First-principles data

- Ag₆CdCl₈ [Fm3̄m, no. 225]: r2SCAN+rVV10 elastic shear modulus 10 GPa, Young's modulus E 28 GPa
- AlTaO4 [P2/c], (010) surface: r2SCAN+rVV10 E_vac − E_VBM (semilocal DFT) 7.65 eV, electron affinity (semilocal DFT) 3.41 eV
- Cu2ZnGeTeSe3 [P1]: r2SCAN+rVV10 volume per atom 22.8 Å³ per atom
- YAu2Si2 [I4/mmm]: r²SCAN bulk modulus 127 GPa
- Ca5Zr3F22 [P21212], interstitial Ag: r2SCAN, against HSE06's band edges donor ionization energy ΔE_D from the conduction band edge 1.49 eV, depth of the deepest CTL from the closest band edge 1.65 eV, acceptor ionisation energy (E_A − E_V) 6.29 eV
- ordered Ta₀.₇₅Nb₀.₂₅ [P4/mmm, no. 123]: r²SCAN bulk modulus 196 GPa
- VPd₅ [Cmmm, no. 65]: r²SCAN net magnetization 0.00 μB per atom
- Ra₇Co₆O₁₉ [C2/m, no. 12]: r²SCAN formation enthalpy -1.97 eV/atom
- NiRu63 [Fmm2]: r²SCAN formation enthalpy 0.01 eV/atom
- V-phase Ti₄Ni₄Si₇, V_Ni×, under nickel-rich conditions: r²SCAN formation energy 1.77 eV
- K₃NaSn₃Se₈ [P4/nbm, no. 125]: r2SCAN+rVV10 net magnetization 0.00 μB per atom
- AgZn₂InTe₄ [I4̄, no. 82], temperature: 300, carriers: electrons, doping: 19: AMSET in r2SCAN with spin-orbit coupling μ_n at 300 K from AMSET 1062 cm²/(V s), S (AMSET, n_e = 10¹⁹ cm⁻³, T = 300 K) -71 μV/K, peak n-type thermoelectric power factor S²σ at 300 K from AMSET 6.9 μW/(cm K²)
- Ta₄W (110) surface [I4/m, no. 87]: r²SCAN surface energy per unit area 2.82 J m-2
- V₂AlN (101̄2) surface [P6₃/mmc, no. 194]: r²SCAN surface energy per unit area 2.08 J m-2
- Cu3AlS4 [I-42m]: r²SCAN volume per atom 17.9 Å³ per atom
- Pa₁₅VN₁₆ [Im3̄m, no. 229], non-spin-polarized: r²SCAN volume per atom 14.7 Å³ per atom
- ZnSiSb₂ (101) surface [I4̄2d, no. 122]: r²SCAN surface energy per unit area 0.58 J m-2
- BaCoSiO₄ [P6₃, no. 173]: r²SCAN elastic shear modulus 33 GPa, Young's modulus E 87 GPa
- BaCd₂P₂ [P3̄m1, no. 164]: r²SCAN volume per atom 25.8 Å³ per atom
- BaS₃ [P2₁2₁2, no. 18]: r2SCAN+rVV10 bulk modulus 35 GPa
- SrAuCd [Pnma, no. 62]: r²SCAN volume per atom 26.1 Å³ per atom
- Ti2GaC MAX phase [P63/mmc], dilute H solute: r²SCAN ΔH_sol(H on C site) 0.77 eV, solution energy of H on the C site at saturation 1.53 eV, volume change per H atom substituting for C -2.1 Å^3
- Sm2C2Te [C2/m], (111) surface, slab: large: the study of adsorption in HSE06 (starting from r2SCAN's structures) energy of hydrogen adsorption with the Heyd–Scuseria–Ernzerhof (HSE06) functional 0.16 eV
- Ta5Te2 [I4/mmm]: r2SCAN+rVV10 formation enthalpy -0.22 eV/atom